Calculated properties

Within r2SCAN+rVV10, a single Ag adatom on bare GaAs(110) is found to have a distance to the closest Ga atom at the energetically most favorable site of 2.61 Å, a z_ad − z_top(clean) at the lowest-energy site of 0.72 Å, a net atomic charge from Bader analysis at the most stable site of 0.11 e and an adatom local spin magnetic moment, magnitude, by Hirshfeld analysis at the energetically most favorable site of 0.28 Bohr magnetons.